compound  space group  case  functional  result
LiAg3Ru2O6  C2/m  Nb substituting for Ru, 1 in 6  HSE12s  total spin moment ms of the cell 9 Bohr magnetons; highest spin magnetic moment among all atomic sites 1.414 Bohr magnetons
MgRh4Zn3  R-3m  -  DFT-r2SCAN  unit cell dimension a 4.255 Å; c 20.83 Å; mass density 9.640 g/cm3; average nearest-neighbour interatomic distance 2.577 Å; minimum distance between any two atoms 2.556 Å